When Sb-121 Mossbauer data on CsF6Sb (space group R-3m) is calculated with r2SCAN, the isomer shift against InSb (Sb) is 9.98 mm/s, the quadrupole coupling (Sb) is 0.62 mm/s, the field gradient Vzz (Sb) is -1.41 ×10²¹ V/m² and the field gradient's asymmetry (Sb) is 0.00.
When GeS4Se4V4 (space group F-43m) is calculated with r2SCAN, the electron effective mass is 1.10 electron masses.
We ran r²SCAN+U on Cu2MnO4Sb (space group P-3m1) and found that its mean Bader basin volume (Cu) is 17.3 Å³, its mean Bader basin volume (Mn) is 9.4 Å³, its mean Bader basin volume (Sb) is 14.9 Å³ and its mean Bader basin volume (O) is 13.0 Å³.
We ran r2SCAN on CIrLa2Zn (space group P4/mmm) and found that its field gradient Vzz (La) is -26.9 ×10²¹ V/m², its field gradient's asymmetry (La) is 0.44, its quadrupole coupling size (La) is 134 MHz, its highest NQR line (La) is 28.2 MHz, its field gradient Vzz (Zn) is -3.10 ×10²¹ V/m² and its field gradient's asymmetry (Zn) is 0.00.
We ran r²SCAN + SOC on Rb4TeSe (space group P4/mmm) and found that its valence spin splitting is 0.00 meV, its valence spin splitting coefficient α is 0.00 eV Å, its conduction spin splitting is 0.00 meV and its conduction spin splitting coefficient α is 0.00 eV Å.
When BRh3Sc (space group Pm-3m) is calculated with r2SCAN, the elastic constant (C11) is 419 GPa, the elastic constant (C12) is 111 GPa and the elastic constant (C44) is 79.6 GPa.
We ran r²SCAN+rVV10 shifted to the HSE06 gap on C16H14N4NiO6S4 (space group P-1) and found that its refractive index at 589 nm (at 12° from a) is 1.67, its refractive index at 589 nm (at 22° from c) is 1.99 and its refractive index at 589 nm (at 22° from b) is 2.55.
We ran r²SCAN+U on Mo2O12P3Sr (space group P-1) and found that its elastic constant (C24) is -10.5 GPa, its elastic constant (C25) is 1.0 GPa, its elastic constant (C26) is -1.2 GPa, its elastic constant (C34) is 1.9 GPa, its elastic constant (C35) is -1.0 GPa and its elastic constant (C36) is -1.5 GPa.
We ran r2SCAN on Nd2O2Se (space group P-3m1) and found that its hole mass (in the ab plane) is 0.64 m_e and its hole mass (along c) is 3.1 m_e.
When C14H10ClNO2 (space group P-1) is calculated with r²SCAN+rVV10, the electrons per atom (filled shells, N 2p) is 3.2, the band centre from the valence band top (filled shells, N 2p) is -5.90 eV, the electrons per atom (filled shells, Cl 3p) is 5.1 and the band centre from the valence band top (filled shells, Cl 3p) is -3.52 eV.
We ran r²SCAN+rVV10 on BiCa2S (space group R-3m) and found that its quadrupole coupling size (Bi) is 666 MHz, its highest NQR line (Bi) is 111 MHz, its field gradient Vzz (S) is -0.31 ×10²¹ V/m², its field gradient's asymmetry (S) is 0.00, its quadrupole coupling size (S) is 0.525 MHz and its highest NQR line (S) is 0.262 MHz.
When Ni2B (space group Pnma) is calculated with r2SCAN, the mean Bader basin volume (Ni) is 9.3 Å³ and the mean Bader basin volume (B) is 7.3 Å³.